DFT results

clean iridium (111) surface, HfCl4 adsorbed on a full inhibitor layer of aniline (bound by aniline → aniline*; 1.3 per nm²), less one molecule per cell,, lateral cell area: 1.59 nm² by r2SCAN+rVV10 (remark: a better pose may have been missed) → shortest distance from the molecule's Cl to the surface's Ir 2.45 angstrom, shortest distance from the molecule's Hf to the surface's Ir 2.72 angstrom, vertical position of the precursor's Hf atom relative to the topmost non-hydrogen atom of the unperturbed layer, positive above 0.2 angstrom, sum of the Bader net atomic charges over the adsorbed molecule -0.13 e